LDA predicts that AlBN2 [C2/m] has a computed bandgap energy of 3.0 eV.

rSCAN predicts that LaScO3 [P3m1] has an average electron effective mass of 1.02 m_0.

PBEsol gives a sheet of LaYGeI2 a length of lattice vector a of 4.297 Å, an average nearest-neighbor distance of 3.044 Å and a height difference Δz between the highest and lowest atoms of 7.238 Å.

GLLB-SC predicts that a sheet of ZrPtS2Se2 (+1.5% biaxial strain in its plane) has an average electron effective mass of 0.40 m_0.

RPBE predicts that Tl3AsSe2S [Cm] (+2.25% biaxial strain in the (001) plane) has a directional harmonic mean hole mass ⟨1/m_h*⟩⁻¹ of 0.708 m_0, an energy relative to the unstrained structure of 0.640 meV per atom and a half-trace of the in-plane stress tensor (compression negative) of 0.062 GPa.

r²SCAN+rVV10 predicts that Au3InSn4 [P-3m1] ((11-20)-plane biaxial strain: -2.25%) has a density of states within about 0.4 eV of the Fermi energy of 0.391 states/eV per atom.

MACE-MPA-0 (machine-learned potential) predicts that cubic perovskite CsMnF3 (remark: not the ground state) has a longitudinal sound speed in the polycrystalline material of 4.475 km s⁻¹, a v_t (polycrystal) of 2.550 km s⁻¹ and a Debye temperature from elastic constants of 327.3 K.

PBE predicts that BaSrTi2O6 [Amm2] ((001)-plane biaxial strain: -1.5%) (remark: doubtful) has an average electron effective mass of 0.69 m_0.